Computed values

compound	symmetry	system	method	result
Y4Sc3	I4/mmm	(101) surface, 10.2 Å film	vdW-DF	DOS within ~0.2 eV of E_F 1.759 states/eV per atom
NiCo₃Ir	R3m, no. 160	-	r2SCAN	DOS within ~0.2 eV of E_F 0.829 states/eV per atom; spin polarisation of the electronic states near the Fermi level -56.01 %; Hill shear modulus 120.6 GPa; E_Hill 309.2 GPa; c11 464.1 GPa; c12 155.8 GPa
Co₃Fe₂	-	slab model of the (0001) surface, about 8 Å thick ({111} on the underlying cubic axes), with Pd for the outermost Co	r2SCAN	DOS within ~0.2 eV of E_F 0.635 states/eV per atom; spin polarisation of the electronic states near the Fermi level -38.03 %; maximum spin magnetic moment on a single atom 3.129 μ_B
AgTaZr (1 0 0)	P4/nmm, no. 129	8.5 Å film	r2SCAN	DOS within ~0.2 eV of E_F 0.860 states/eV per atom